crystal; space group; case; functional; remark; net spin moment of the cell [μB]; largest spin moment on one atom [μB]
O3 V1 Zn1; Cmcm; nitrogen replacing oxygen (N_O) (4-fold site), 1 in every 18 substituted; r2SCAN; -; 5; 0.792
Al1 H6 I1 O4; C2/c; germanium replacing aluminum (Ge_Al), 1 in every 4 substituted; mTASK; -; 0.995; 0.515
Bi1 Cu2 O2 Se2 Y1; P4mm; phosphorus replacing selenium (P_Se) (site 1 of 2), 1 in every 8 substituted; LDA; doubtful; 0.208; 0.065
Ge1 I2 La2; R-3m; tellurium replacing iodine (Te_I), 12.5% Te-doped; LDA; doubtful: the moment doesn't fit the electron count, so bands are partly filled on this k-mesh; 0.556; 0.186